{"compound": "tantalum disulphide (TaS2)", "space_group": "R-3m", "system": "Ta-site Mn, substitution level 1/8", "method": "optB88-vdW", "remark": "doubtful", "total spin magnetic moment of the cell [μB]": 3.716}
{"compound": "indium(II) sulfide (InS)", "space_group": "Pnnm", "method": "TASK", "theoretical largest energy gap near the Fermi level [eV]": 2.361, "theoretical electronic gap between occupied and empty levels [eV]": 2.361, "measured": "band gap 2.07 eV (β, orthorhombic, indirect)"}
{"compound": "NaYCoWO6", "space_group": "P2_1", "system": "neutral Y-site vacancy, 40-atom simulation cell, with respect to the elemental phases", "method": "HSE06", "remark": "doubtful: it includes the strain energy of another functional's geometry", "formation enthalpy [eV]": 11.4}
{"compound": "KYO2", "space_group": "P6_3/mmc", "system": "(11-20) surface plane, 3.4 Å thick", "method": "r2SCAN+D3(BJ)", "theoretical energy gap [eV]": 2.9}
{"compound": "RuNi2Cu2Al5", "system": "film, in (110) orientation,, ~8 Å thick, indexed on the ordered crystal's axes", "method": "PBEsol", "cell parameter a [Å]": 4.176, "lattice parameter b [Å]": 14.35, "mean nearest-neighbour distance [Å]": 2.475, "vertical height h between the lowest and highest atoms [Å]": 6.426}
{"compound": "CaScPt2Ga2", "space_group": "P-3m1", "system": "(11-20) surface plane, 6.6 Å thick", "method": "HSE06", "electron work function [eV]": 3.6}
{"compound": "GaBP2", "space_group": "P3m1", "method": "MS0", "hole eff. mass (directional harmonic avg.) [m_0]": 0.339}
{"compound": "AgCu5", "space_group": "Cmmm", "method": "PET-OMAD-S (machine-learned potential)", "K0 [GPa]": 146}
{"compound": "Ta3TiC2Sn2", "space_group": "P3m1", "system": "(11-20) surface plane, 4.8 Å thick", "method": "PBEsol", "D(E) averaged from about 0.2 eV below to about 0.2 eV above EF [states/eV per atom]": 0.492}
{"compound": "PbZnSeTe", "space_group": "P3m1", "system": "sheet, 3 layers", "method": "LDA", "remark": "doubtful", "electron affinity χ [eV]": 4.9}
{"compound": "cerium monoxide (CeO)", "space_group": "Fm-3m", "system": "(001) surface plane, 9.8 Å thick", "method": "r2SCAN", "electron work function [eV]": 2.4}
{"compound": "LiVTiSe4", "space_group": "Cm", "method": "PBEsol", "cell parameter a [Å]": 14.04, "lattice parameter b [Å]": 3.468, "c [Å]": 6.055, "density [g/cm³]": 5.211, "mean nearest-neighbour distance [Å]": 2.528, "lattice angle β of the conventional cell [deg]": 114.4}